| formula | system | functional | shortest bond from adsorbate Ga to surface O [Å] | largest change in Ga-C bond length on adsorption [Å] |
|---|---|---|---|---|
| GaMe3 adsorbed on α-quartz SiO2(10-10) with 7.6 vicinal silanols per nm² | undissociated, 0.76 molecules/nm² | r2SCAN+rVV10 | 2.18 | 0.022 |